Computed values

PBEsol+DMFT at 600 K with a fixed double counting predicts that tetragonal ThMnSiH [P4/nmm] (double counting: fixed, bands: pbesol, kelvin: 600) has a relative DMFT spectral weight of the magnetic ions at the poorer gap edge (taken as 0 for no gap or a gap set by a wide band) of 0.00 %.
r²SCAN+DMFT at 600 K with a fixed double counting gives hexagonal Nb6Mn6GeSi5 [P-62m] (double counting: fixed, bands: r2scan, kelvin: 600) a relative DMFT spectral weight of the magnetic ions at the poorer gap edge (taken as 0 for no gap or a gap set by a wide band) of 0.00 %.
PBEsol+DMFT at 600 K predicts that WTc3O12 [Im-3m] has a relative DMFT spectral weight of the magnetic ions at the poorer gap edge (taken as 0 for no gap or a gap set by a wide band) of 0.00 %.
PBEsol+DMFT at 600 K gives orthorhombic MnSi2B2O8 [Pnma] a relative DMFT spectral weight of the magnetic ions at the poorer gap edge (taken as 0 for no gap or a gap set by a wide band) of 65 %.
PBEsol+DMFT at 600 K with a fixed double counting predicts that monoclinic Zr2FeN [P21/m] (double counting: fixed, bands: pbesol, kelvin: 600) has a relative DMFT spectral weight of the magnetic ions at the poorer gap edge (taken as 0 for no gap or a gap set by a wide band) of 0.00 %.
PBEsol+DMFT at 600 K with a fixed double counting gives Ti8MnCu7 [P4mm] (double counting: fixed, bands: pbesol, kelvin: 600) a relative DMFT spectral weight of the magnetic ions at the poorer gap edge (taken as 0 for no gap or a gap set by a wide band) of 0.00 %.
PBEsol+DMFT at 600 K with a fixed double counting gives Sc4MnRuIn2 [P4/mmm] (double counting: fixed, bands: pbesol, kelvin: 600) a relative DMFT spectral weight of the magnetic ions at the poorer gap edge (taken as 0 for no gap or a gap set by a wide band) of 0.00 %.
r²SCAN+DMFT at 600 K with a fixed double counting gives rhombohedral La4Fe3Ru [R-3m] (double counting: fixed, bands: r2scan, kelvin: 600) a relative DMFT spectral weight of the magnetic ions at the poorer gap edge (taken as 0 for no gap or a gap set by a wide band) of 0.00 %.